Computed values

Within HISS, oxygen vacancy in amorphous In–Sn–Zn–O (In:Sn:Zn = 4:1:1) (site-averaged) (remark: a learned potential made the glass; not checked against measurements) is found to have a lowest one-hop vacancy diffusion barrier, q = +2 of 0.69 eV.

Within r2SCAN, the silicon-fluorine pair (Si_{C}–F_{i}) in 4H-SiC (P63mc) (C(h) site, total magnetization 1 μ_B (q = 0) and 0 μ_B (q = -1)) (remark: one charge is never the lowest (negative U); such barriers missed their lab check, and real ones can be far lower) is found to have a classical electron capture barrier at charge 0 from the configuration coordinate diagram of 0.74 eV, an activation barrier for capture of an electron at charge 0, Marcus model of 0.62 eV and a hole capture barrier from Marcus theory (initial charge state -1) of 0.05 eV.

An O atom (neighbours Ga at 1.83 Å (which has 4 O), Ga at 1.92 Å (5 O), Ga at 1.94 Å (5 O)) in amorphous oxide with a metal composition of In:Ga:Zn = 1:4:1 (undefected host, quenched structure no. 3, broadening width 1 eV, energies corrected to reproduce the experimental peak in ZnO) was studied in LAK with a full core hole on r²SCAN geometries (remark: not checked against measurements; a learned potential made the glass), where its O K-edge absorption cross section at the 1st of 4 peaks equals 1.26 Mb, its oxygen K-edge photoabsorption cross section at peak 2 of 4 equals 0.73 Mb, its oxygen K-edge X-ray absorption cross section at peak 3 of 4 equals 0.55 Mb and its photoabsorption cross-section σ at O K-edge peak 4 of 4 equals 0.52 Mb.

AlHF adsorbed on Al-terminated NiAl(100) was studied in rev-vdW-DF2 (remark: this method missed its lab check), where its ΔE_form with Al(s) and HF(g) as reference states equals -2.63 eV.

F on O's site next to N on O's site in θ-Al2O3 (C2/m) (charge +1, spin 1/2, on the O site with 3 Al at a mean 1.83 Å and the O site with 3 Al at a mean 1.79 Å, about C1 symmetry, nucleus: O with 3 Al at 1.76 to 1.90 Å, 2.62 Å from the atom with the most spin) was studied in r²SCAN on HSE06 geometries (remark: in a test radical the isotropic part was over 25% off the all-electron value), where its a_iso(¹⁷O) equals -25.0 MHz and its axial component of the ¹⁷O hyperfine tensor, (A∥ − A_iso)/2 equals -11.1 MHz.

Within rev-vdW-DF2, CH3 on Al3Ti(110) with Al termination and an F precoverage of 15.0 per nm² (1.4 nm² surface supercell) (remark: this method missed its lab check on clean surfaces; the surface itself rearranges; the layer rearranges into a lower form than its reference; may include a further rebuilding of the surface) is found to have an adsorption energy, with more negative values meaning stronger binding of -2.70 eV and an adsorption energy relative to that on the clean surface (positive = destabilized) of -0.76 eV.

Within r2SCAN, Mn on Ga's site at the extrinsic stacking fault on (0001) in GaN (P63mc) (charge -1) is found to have a Bader charge of Mn at the site nearest the fault plane of 1.30 e, a d_min(Mn–X) at the site nearest the fault plane, X = any neighboring atom of 2.055 Å, a Bader charge of Mn far from the fault of 1.31 e and a nearest-neighbor distance of Mn far from the fault of 2.064 Å.

Within r²SCAN on HSE06 geometries, W on Hf's site next to a vacancy of Hf in HfZrO4 (Pc) (polar orthorhombic phase, Hf and Zr in alternate (001) planes, charge -3, spin 1/2, about C1 symmetry, nucleus: O with 1 W at 1.82 Å and 1 Zr at 2.13 Å, 1.82 Å from the atom with the most spin) (remark: in a test radical the isotropic part was over 25% off the all-electron value) is found to have an a_iso(¹⁷O) of -4.94 MHz and an axial component of the ¹⁷O hyperfine tensor, (A∥ − A_iso)/2 of -12.1 MHz.

Within rev-vdW-DF2, the dissociation of adsorbed N2O into adsorbed NO and N on Cl-precovered Mo(110) (8.9 Cl atoms per nm²) (1.12 nm² surface supercell) (remark: this method missed its lab check on clean surfaces' barriers; the layer rearranges into a higher form than its reference, and a lower one may exist; an adsorbed state may be short-lived) is found to have an ETS − EIS, with the adsorbed reactant as initial state of 0.45 eV.

An O atom (bonded to 2 In and 1 Ga; to 1 In and 2 Ga without the defect; 3.20 Å from the defect) at an O vacancy holding one H (charge -1; as H on metal; the missing O was bonded to 3 Ga; nearest metals Ga at 1.6 Å, Ga at 2.1 Å, Ga at 2.9 Å, In at 3.1 Å and In at 3.4 Å) in a-In-Ga-O (cation ratio In:Ga = 1:2) was studied in r2SCAN (remark: such values missed their lab check; a learned potential made the glass; metals trap two of the electrons, and in HSE06 such forms are almost never as stable as charge +1; includes a lasting rearrangement of the glass; the sign means little, as η is near 1), where its ¹⁷O quadrupole coupling C_Q (eQV_zz/h) equals -4.97 MHz and its EFG tensor asymmetry equals 0.90.

BAs (F-43m) with 3.12% of the As atoms replaced by Ge (1.1×10²¹ cm⁻³) (periodic dopants in charge state q = 0, undoped lattice parameters from r2SCAN, w/o SOC) was studied in LAK on r²SCAN geometries (remark: not checked against measurements), where its E_VBM − EF (pristine host, rigid bands, equal hole concentration) equals 0.386 eV and its D(EF) for rigid bands of the pure host at matched hole density equals 4.8e+21 per eV per cm³.

the reaction Ir(C2H4)2(Cp)* → Ir(C2H4)2* + (Cp)* on Ir(211) precovered with 7.7 CO per nm² (1.82 nm² surface supercell) was studied in rev-vdW-DF2 (remark: the barrier may be too high, as the path starts above the reactants' lowest state; DFT didn't follow the whole path), where its d(Ir–C) at the transition state for the bond being cleaved equals 2.20 Å, its imaginary frequency of the transition state (magnitude, rigid slab) equals 69 cm^-1, its net Bader charge of the adsorbate at the transition state equals 0.09 e and its ZPE difference between transition state and initial state equals -0.06 eV.

A freestanding NW (wire axis ∥ [100], D = 1.04 nm) of TiSi2 (Cmcm) (periodic Ti7Si14 cell of 21 atoms, current parallel to the wire at 300 K, weighted by atomic-sphere projections) was studied in r2SCAN, where its fraction of the ballistic conductance carried by undercoordinated atoms equals 84.0 %.

interstitial O in the HfO2/Ge(001) interface region (0.5 Å into the Ge from interface 1, the upper (001) face of Ge against HfO2, bonded to 2 Ge at charge +2, bonded to 1 Ge + 1 Hf at charge -2) was studied in HSE06 (remark: one site in one model; the defect moves or rebonds away from this site; its depth differs with its charge; this method missed its lab check), where its isotropic 73Ge hyperfine parameter at the most spin-polarized atom in charge state -1 equals -138.6 MHz.

a gallium vacancy near the interface of SiO2 with the two polar faces of GaN (depth 6.0 Å in GaN, interface 1 = Ga-polar (0001) GaN meeting SiO2, 4 N nearest neighbours) was studied in HSE06 (remark: one site in one model; the defect moves or rebonds away from this site; this method missed its lab check), where its isotropic 14N hyperfine parameter at the most spin-polarized atom in charge state +4 equals 62.6 MHz.

cluster of 6 In atoms on Pt(111) (non-reacted adsorption configuration) was studied in PBEsol (remark: the same calculation in r2SCAN+rVV10 missed its lab check; a larger cell may hold a lower, longer shape), where its relative energy of the upright or heaped isomer with respect to the flat-lying isomer equals 1.20 eV.

GaP (F-43m) with 6.25% of the P atoms replaced by S (1.5×10²¹ cm⁻³) (periodic dopants in charge state q = 0, undoped lattice parameters from r2SCAN, w/o SOC) was studied in LAK on r²SCAN geometries (remark: the same calculation in HSE06 missed its lab check; the sampled k-points may miss some valleys), where its Fermi level relative to the valence band maximum equals 2.563 eV, its electron optical effective mass equals 0.442 mₑ and its bare free-carrier plasmon energy equals 2.19 eV.

The tellurium-vacancy pair (Te_{P}–V_{P}) in zinc-blende GaP (F-43m) (ground-state configuration in each charge state) was studied in DD-r²SCAN (remark: not checked against measurements), where its P_min (q = +2, EF at VBM), lowest principal value of the elastic dipole tensor Pij (P > 0 for expansion) equals -0.1 eV, its intermediate principal value of the elastic dipole tensor (positive = expansive) for charge state +2, Fermi level at the VBM equals 9.7 eV and its most positive principal value of the elastic dipole tensor for charge state +2, Fermi level pinned at the VBM (positive for an expansive defect) equals 10.4 eV.

A Ga atom (bonded to 4 O at 1.80 to 1.90 Å) in amorphous oxide with a metal composition of In:Ga:Zn = 1:3:2 (defect-free, melt-quenched sample 6) was studied in r²SCAN with semicore states (remark: such values missed their lab check; a learned potential made the glass; the sign means little, as η is near 1), where its ⁷¹Ga quadrupole coupling C_Q (eQV_zz/h) equals -17.1 MHz.

An O atom (bonded to 1 In and 3 Ga at 1.84 to 2.43 Å) in amorphous oxide with a metal composition of In:Ga:Zn = 2:3:1 (defect-free, melt-quenched sample 6) was studied in LAK on r²SCAN geometries (remark: such values missed their lab check; a learned potential made the glass), where its ¹⁷O quadrupole coupling C_Q (eQV_zz/h) equals -3.09 MHz.

Within r²SCAN with HSE06 band edges, substitutional gadolinium on the cerium site in ceria (CeO2) (remark: r2SCAN misplaces the host's 4f levels; the host's gap may be too narrow; the carriers probably lie mostly on the host's atoms; this method missed its lab check) is found to have a (2+/+) charge transition level above the VBM of 0.81 eV, a (2+/+) charge transition level below the CBM of 2.81 eV, a (+/−) charge transition level above the VBM of 0.84 eV and a (+/−) charge transition level below the CBM of 2.78 eV.

Within r²SCAN+rVV10, polar orthorhombic (Pca21) ZrO2 with Sc on 12.5% of the cation sites and W on 6.25% of the cation sites (stress-free, one quasi-random Zr26Sc4W2O64 cell, lowest unconstrained path found for polarization reversal in 32 formula units) is found to have a V/N_cation at the transition state of 33.93 Å^3 and a calculated bandgap energy (at the transition state) of 3.04 eV.

An Al atom (bonded to 3 Cl, and to 3 W of the surface) of intact adsorbed AlCl3 on clean W(110) (surface coverage 0.88 nm⁻²) was studied in r²SCAN+rVV10 (remark: at best metastable, as a reacted form is lower), where its length of the shortest aluminum–chlorine bond equals 2.10 Å, its d_max(Al–Cl) equals 2.26 Å, its shortest adsorbate–surface Al–W distance equals 2.70 Å, its maximum Al–W bond distance to the substrate equals 2.94 Å and its vertical position with respect to the top non-H surface atom prior to adsorption equals 2.4 Å.

Within optB88-vdW//rev-vdW-DF2, SiH2Br2* → SiHBr2* + H* on the Mo/Si-terminated (110) surface of tetragonal MoSi2 (remark: not checked against measurements) is found to have a ΔE of reaction with adsorbates at infinite separation of -0.09 eV.